First-principles data

At the PBEsol level, HgCs2S2 (Pbam, #55) shows a me* of 0.54 m0. At the PBEsol level, Ag5LaBa2S6 (C2/m, #12) (+1.2% biaxial strain in the (001) plane) shows a me* of 0.55 m0. According to optB88-vdW, HfSiC2 (P3m1, #156) has a me* of 0.81 m0. At the LDA level, ordered Sc0.5In0.25Ga0.125Al0.125N (Cm, #8) (+1.5% uniaxial strain along [010]) (remark: doubtful) shows a me* of 0.43 m0. According to r²SCAN, ZnCaCd2Mg2S6 (Cm, #8) has a me* of 0.24 m0. According to PBE+D3(BJ), AlB5N4P2 (Cm) (remark: doubtful) has a me* of 1.07 m0. At the rev-vdW-DF2 level, Mo4SSe7 (P3m1) (-1% biaxial strain in the (0001) plane) shows a me* of 0.59 m0. According to PBEsol, SrHfS3 (P4mm) has a me* of 0.24 m0. According to PBE, AlGa3N4 (Pc) has a me* of 0.20 m0. At the r²SCAN level, FeAsS (P21/c) (-0.75% biaxial strain in the (001) plane) shows a me* of 2.29 m0. According to rev-vdW-DF2, HO (P41212) (remark: doubtful) has a me* of 2.40 m0. At the PBE level, AlGa2N3 (Cc) (-1% uniaxial strain along [100]) shows a me* of 0.22 m0. At the PBEsol+D3 level, an isolated sheet of gallium telluride (GaTe) shows a me* of 0.26 m0. According to GLLB-SC, GaAlP2 (R3m) (+3% uniaxial strain along [1-100], other dimensions held) (remark: doubtful) has a me* of 0.16 m0. According to LDA, ordered Ga0.25Al0.75N (Pm, #6) (+1% biaxial strain in the (010) plane) has a me* of 0.28 m0. According to PBE, Pb3Se2Te (Immm, #71) (remark: doubtful) has a me* of 0.14 m0.